Computed values

crystal & symmetry & case & theory & remark & result \\
\hline
GaVO4 & #12 & chlorine at the oxygen position (Cl_O), 4i site at (0.14, 0, 1.0) & r2SCAN with HSE06 band edges & further charges may be stable & E(1+/0) - E_VBM 2.49 eV; E_CBM - E(1+/0) 1.22 eV \\
ZrRhSb & #216 & selenium at the antimony position (Se_Sb) & r2SCAN with HSE06 band edges & further charges may be stable & E(1+/0) - E_VBM 1.49 eV; E_CBM - E(1+/0) 0.05 eV \\
CaSn2F6 & #2 & oxygen at the fluorine position (O_F), 2i site at (0.41, 0.94, 0.11) & hybrid DFT (HSE06) & further charges may be stable & E(3+/1+) - E_VBM 0.38 eV; E_CBM - E(3+/1+) 3.92 eV; E(1+/1−) - E_VBM 1.64 eV; E_CBM - E(1+/1−) 2.66 eV \\
o-HfO2 & #29 & fluorine–yttrium defect pair (F_O–Y_Hf) & DFT (r2SCAN) & - & E(1+/0) - E_VBM -0.14 eV \\
LiMg2InSe4 & #31 & vacancy on the selenium sublattice (V_Se), at (0.25, 0.33, 0.12) on the 4b Wyckoff position & r2SCAN+rVV10 with HSE06 band edges & further charges may be stable & E(2+/0) - E_VBM 1.33 eV; E_CBM - E(2+/0) 1.78 eV \\
Ca(OH)Cl & #186 & lithium at the calcium position (Li_Ca) & r2SCAN with HSE06 band edges & - & E(1+/1−) - E_VBM 1.16 eV; E_CBM - E(1+/1−) 5.73 eV \\
1T-HfS2 & P-3m1 & interstitial S & r2SCAN+rVV10 with HSE06 band edges & - & E(0/2−) - E_VBM 1.82 eV; E_CBM - E(0/2−) 0.03 eV \\
ZrSe3 & #11 & nitrogen at the selenium position (N_Se), 2e (0.61, 0.25, 0.83) & hybrid DFT (HSE06) & - & E(1+/0) - E_VBM 0.04 eV; E_CBM - E(1+/0) 1.00 eV; E(0/1−) - E_VBM 0.46 eV; E_CBM - E(0/1−) 0.58 eV \\
Ca2PdO4 & Pbam & Ca on Pd's site & r2SCAN with HSE06 band edges & further charges may be stable & E(1−/2−) - E_VBM 0.76 eV; E_CBM - E(1−/2−) 1.68 eV \\
Sb2Te3 & #12 & tin at the antimony position (Sn_Sb), 4i site at (0.02, 0, 0.29) & r2SCAN+rVV10 with HSE06 band edges & further charges may be stable & E(1+/1−) - E_VBM 0.09 eV; E_CBM - E(1+/1−) 0.43 eV \\
α-Al2O3 & - & nitrogen–zinc defect pair (N_O–Zn_Al) & PBE0 & the host may rearrange around N_O–Zn_Al(+3) & E(3+/2+) - E_VBM 1.28 eV \\
h-BN & #194 & carbon–vacancy defect pair (C_N–V_B) & PBE0 & C_N–v_B can rearrange into a lower defect & E(1−/2−) - E_VBM 3.91 eV \\